Within HSE06, AlInPSb in P2221 is found to have a cell volume per atom of 27.2 Å³ per atom.
Sn5Sr in P6/mmm was studied in r²SCAN, where its cell volume per atom equals 28.7 Å³ per atom.
As2CaK2Mg in P-4m2 was studied in rVV10, where its cell volume per atom equals 29.8 Å³ per atom.
Within SevenNet-0 (machine-learned potential), F10HgIn2Mg in P-1 is found to have a cell volume per atom of 15.5 Å³ per atom.
Mg7Sn in Fm-3m was studied in PBEsol+D3, where its cell volume per atom equals 21.8 Å³ per atom.
AlIn2Pd9 in Immm (ε_biax = +1.6% in the (001) plane) was studied in r²SCAN, where its cell volume per atom equals 15.7 Å³ per atom.
Al2Co3Mg in P4/mmm was studied in r²SCAN, where its cell volume per atom equals 11.9 Å³ per atom.
Ag2Ca3Si in P4/mmm was studied in HSE06, where its cell volume per atom equals 24.9 Å³ per atom.